First-principles data

r2SCAN+rVV10 run on Pca2₁ Hf₀.₅Zr₀.₅O₂ with 18.8% Bi on cation sites, compensated by vacancies on 4.69% of O sites, σ = 0, Hf₁₃Zr₁₃Bi₆O₆₁ SQS (one configuration), homogeneous P reversal through Pbcm, O anions traversing the metal planes (remark: not checked against measurements) finished: polarisation switching barrier = 121.1 meV per formula unit, E_reversed − E_initial (dopants fixed in place) = 12.1 meV per formula unit, half of the polarisation reversal 2P_s along the c-axis = 60.8 μC/cm2
HSE06 on r2SCAN+rVV10 geometries run on polar orthorhombic (Pca21) HfO2 with Sr on 3.12% of the cation sites and compensating vacancies on 1.56% of the O sites, (111) film at +1% biaxial strain, one quasi-random Hf31SrO63 cell, lowest unconstrained path found for polarization reversal in 32 formula units (remark: not checked against measurements) finished: polarisation switching barrier = 50.5 meV per formula unit
DFT-LDA run on wurtzite Al₀.₆₇Sc₀.₃₃N alloyed with La at 8.33% of the cation sites, (0001) film under +3% biaxial strain, one quasirandom Al₂₈Sc₁₆La₄N₄₈ supercell, lowest of the unconstrained polarization-reversal paths found, 48 f.u. reversed (remark: not checked against measurements) finished: polarisation switching barrier = 37.0 meV per formula unit
DFT-LDA run on polar Pca2₁ phase of ZrO₂ with 3.12 cat.% Y and 3.12 cat.% Nb, fully relaxed, one Zr₃₀YNbO₆₄ SQS, lowest unconstrained polarization switching pathway found for 32 f.u. (remark: not checked against measurements) finished: polarisation switching barrier = 27.9 meV per formula unit
DFT (PBEsol) run on wurtzite AlN with La on 8.33% of the cation sites, (0001) film at -1% biaxial strain, one quasi-random Al44La4N48 cell, uniform polarization reversal through the layered hexagonal structure (remark: not checked against measurements) finished: polarisation switching barrier = 473.0 meV per formula unit, E_reversed − E_initial (dopants fixed in place) = 0.8 meV per formula unit, half of the polarisation reversal 2P_s along the c-axis = 131.1 μC/cm2
HSE06 on r2SCAN+rVV10 geometries run on Sn-doped polar orthorhombic Hf₀.₅Zr₀.₅O₂ (Pca2₁) with Sn on 6.25% of cation sites, no applied stress, one quasirandom Hf₁₅Zr₁₅Sn₂O₆₄ supercell, single-domain homogeneous reversal by way of the T phase (P4_2/nmc) (remark: not checked against measurements) finished: polarisation switching barrier = 53.7 meV per formula unit
DFT (r2SCAN) run on Ge-doped polar orthorhombic ZrO₂ (Pca2₁) with Ge on 6.25% of cation sites, (001) thin film, in-plane biaxial strain -2%, one Zr₃₀Ge₂O₆₄ quasirandom supercell, homogeneous ferroelectric switching along the Pbcm path in which O²⁻ penetrates the cation planes (remark: not checked against measurements) finished: polarisation switching barrier = 135.2 meV per formula unit, E_reversed − E_initial (dopants fixed in place) = 0.3 meV per formula unit, half of the polarisation reversal 2P_s along the c-axis = 75.4 μC/cm2
DFT (PBEsol) run on wurtzite GaN alloyed with La at 16.7% of the cation sites, (0001) thin film, in-plane biaxial strain +2%, one Ga₄₀La₈N₄₈ quasirandom supercell, homogeneous ferroelectric switching along the path through the planar h-BN-like configuration (remark: not checked against measurements) finished: polarisation switching barrier = 367.1 meV per formula unit, E_reversed − E_initial (dopants fixed in place) = 6.1 meV per formula unit, half of the polarisation reversal 2P_s along the c-axis = 111.6 μC/cm2
HSE06 on r2SCAN+rVV10 geometries run on wurtzite AlN alloyed with Yb at 25% of the cation sites, zero stress, single Al₃₆Yb₁₂N₄₈ SQS, homogeneous polarization switching via the nonpolar h-BN-like phase (remark: not checked against measurements) finished: polarisation switching barrier = 205.1 meV per formula unit
DFT (PBEsol) run on Ge-doped polar orthorhombic Hf₀.₂₅Zr₀.₇₅O₂ (Pca2₁) with Ge on 6.25% of cation sites, no applied stress, one quasirandom Zr₂₃Hf₇Ge₂O₆₄ supercell, single-domain homogeneous reversal by way of the T phase (P4_2/nmc) (remark: not checked against measurements) finished: polarisation switching barrier = 24.5 meV per formula unit, E_reversed − E_initial (dopants fixed in place) = 8.4 meV per formula unit, half of the polarisation reversal 2P_s along the c-axis = 45.6 μC/cm2
HSE06 on r2SCAN+rVV10 geometries run on Pca2₁ Hf₀.₅Zr₀.₅O₂ with 12.5% Bi on cation sites, compensated by vacancies on 3.12% of O sites, σ = 0, Hf₁₄Zr₁₄Bi₄O₆₂ SQS (one configuration), homogeneous P reversal through Pbcm, O anions traversing the metal planes (remark: not checked against measurements) finished: polarisation switching barrier = 195.0 meV per formula unit
HSE06 on r2SCAN+rVV10 geometries run on Pca2₁ Hf₀.₅Zr₀.₅O₂ with 3.12% Pb on cation sites, compensated by vacancies on 1.56% of O sites, σ = 0, Zr₁₆Hf₁₅PbO₆₃ SQS (one configuration), homogeneous P reversal through Pbcm, O anions traversing the metal planes (remark: not checked against measurements) finished: polarisation switching barrier = 172.5 meV per formula unit
RPA@r2SCAN on r2SCAN+rVV10 geometries run on AlN in the B4 (wurtzite) structure, (0001) film strained biaxially by -2%, single-domain switching through the nonpolar layered hexagonal structure (remark: not checked against measurements) finished: polarisation switching barrier = 605.1 meV per formula unit
DFT (PBEsol) run on Pca2₁ Hf₀.₅Zr₀.₅O₂ with 6.25% B on cation sites, compensated by vacancies on 1.56% of O sites, no applied stress, one quasirandom Hf₁₅Zr₁₅B₂O₆₃ supercell, single-domain homogeneous reversal by way of the T phase (P4_2/nmc) (remark: not checked against measurements; the tetragonal structure is distorted) finished: polarisation switching barrier = 87.8 meV per formula unit, E_reversed − E_initial (dopants fixed in place) = 12.6 meV per formula unit, half of the polarisation reversal 2P_s along the c-axis = 46.3 μC/cm2
DFT (r2SCAN) run on polar orthorhombic (Pca21) Hf0.5Zr0.5O2 with Lu on 12.5% of the cation sites and Nb on 12.5% of the cation sites, stress-free, one quasi-random Hf12Zr12Lu4Nb4O64 cell, uniform polarization reversal through the tetragonal structure (remark: not checked against measurements) finished: polarisation switching barrier = 40.9 meV per formula unit, E_reversed − E_initial (dopants fixed in place) = -3.0 meV per formula unit, half of the polarisation reversal 2P_s along the c-axis = 51.6 μC/cm2
r2SCAN+rVV10 run on Pca2₁ ZrO₂ with 3.12% Sr on cation sites, compensated by vacancies on 1.56% of O sites, Zr₃₁SrO₆₃ SQS (one configuration), (111) film strained biaxially by +1%, collective polarization reversal with role reversal of polar and spacer layers (remark: not checked against measurements) finished: polarisation switching barrier = 40.3 meV per formula unit, E_reversed − E_initial (dopants fixed in place) = 16.9 meV per formula unit, half of the polarisation reversal 2P_s along the c-axis = 46.8 μC/cm2, spontaneous polarization along the film normal = 26.9 μC/cm2